Calculated properties

## HfPt2Ge2 (I4/mmm)
DFT (r2SCAN) results
DOS within ~0.2 eV of E_F: 0.422 states/eV per atom

## SnAl2PtO6 (R3)
hybrid DFT (HSE06) results
calculated VBM–CBM gap: 0.0 eV

## Cr2NpGe2 (I4/mmm)
DFT (r2SCAN) results
cell volume per atom: 18 Å3/atom

## Co5Ge3 (Cmmm), +2.4% biaxial strain in (010), no Poisson relaxation
PBEsol+DMFT results
calculated VBM–CBM gap: 0.0 eV

## VInSrBaO6 (F-43m)
PET-OMat-S (machine-learned potential) results
lowest optical-branch frequency at the BZ center (negative for an imaginary mode): -91.78 cm^-1

## 1T-tin(IV) selenide
r²SCAN+D3(BJ) results
mass density: 5.824 g cm⁻³
average nearest-neighbor distance: 2.713 Å
lattice parameter a: 3.826 Å
unit-cell parameter c: 6.222 Å
smallest separation between any tin atom and another atom: 2.713 Å
experimental value: density = 6.01 g/cm³ (trigonal), a = 3.799 Å (CdI2 type (C6))

## Ni2Nb3 (P63/mmc), sheared by +3.38% between the [11-20] and [0001] axes
DFT (LDA) results
DOS within ~0.2 eV of E_F: 1.301 states/eV per atom

## Mo2PbAg2O8 (R-3m)
DFT-PBEsol results
remark: doubtful
average electron effective mass: 1.38 m₀

## ordered GaTe0.5Se0.5 (Ima2)
DFT (LDA) results
cell volume per atom: 24 Å3/atom

## Cu5Ta (P4/mmm)
rev-vdW-DF2 results
cell volume per atom: 13 Å3/atom

## dimanganese nitride (Pnnm), biaxial ε_∥ = -1%, (001) plane
WC results
DOS within ~0.2 eV of E_F: 0.676 states/eV per atom
spin polarization near E_F: -10.95 %
maximum site-projected spin moment: 2.144 μ_B
experimental value: unstrained Mn2N (orthorhombic, Pbcn): ordered moment = 1.6 μB (for Mn, 120 K)

## C10H6Br2N2O4 (P-1)
rVV10 results
calculated minimum direct energy gap: 1.244 eV

## ZnCu2SiSSe3 (Cm), Cm atomic arrangement with 50% mixed pairs
GW (G₀W₀@HSE06) results
calculated VBM–CBM gap: 1.9 eV

## Sc6O (P-31m)
hybrid DFT (HSE06) results
DOS within ~0.2 eV of E_F: 0.972 states/eV per atom

## Al5NiRh4 (P4/mmm), using the Co4NiAl5 cell parameters
r²SCAN+rVV10 results
DOS within ~0.2 eV of E_F: 0.311 states/eV per atom

## TiW2Mn (P4/nmm), +2.4% biaxial strain in the (001) plane
MGGAC results
optical reflectance for 589 nm light: 55.62 %
refractive index at 589 nm: 4.093
imaginary part of the refractive index at 589 nm: 3.310
refractive index at 193 nm: 1.184
imaginary part of the refractive index at 193 nm: 2.976

## C6H7NO3 (P21/m)
HSE03 results
average electron effective mass: 2.61 m₀

## NiMoH6 (R-3m)
DFT-PBEsol results
lowest optical-branch frequency at the BZ center (negative for an imaginary mode): -271.7 cm^-1

## Ag2ScO4 (I41/a), uniaxial ε_[001] = +1.5%, ε_⊥ = 0
DFT (r2SCAN) results
remark: doubtful: the average over energy may be far from the value at the Fermi level itself, and can even change the other way
DOS within ~0.4 eV of E_F: 0.513 states/eV per atom

## Ga2Mg2Te2Se3 (P-3m1)
SevenNet-l3i5+D3(BJ) (machine-learned potential) results
C44: 7.75 GPa
ν_VRH: 0.357

## BiSn2SbSe5 (Cmc21)
DFT-PBEsol results
ΔH_f: -0.3 eV per atom

## NbMnGa (I4mm)
DFT-PBEsol results
bulk elastic modulus: 181 GPa

## CrLaH6 (R-3m)
PET-OMat-S (machine-learned potential) results
ΔH_f: -0.2 eV per atom

## ZnHgSnTe3 (I4mm), under 1 GPa pressure
vdW-DF3-opt2 results
DOS within ~0.2 eV of E_F: 0.387 states/eV per atom